At the DFT-LDA level, beryllium (Be) in P6₃/mmc, No. 194 shows a c-axis resistivity–mean free path product of 25.34 10⁻¹⁶ Ω m².

According to r2SCAN meta-GGA, löllingite-type ruthenium diarsenide (+0.75% strain applied along the [010] axis) has a me* of 0.77 m₀.

According to PET-MAD-S 1.6 (machine-learned potential), Ti4TaW3C4 in Cm (+3% biaxial strain in the (001) plane) has an E(ε) − E(0) of 27.06 meV per atom and a mean biaxial stress (tension positive) of 10.82 GPa.

According to DFT-LDA, Ti in P6/mmm (+3% biaxial strain in the (10-10) plane) has a D(E) averaged from about 0.2 eV below to about 0.2 eV above EF of 1.011 states/eV per atom, an E(ε) − E(0) of 19.75 meV per atom and a mean biaxial stress (tension positive) of 6.594 GPa.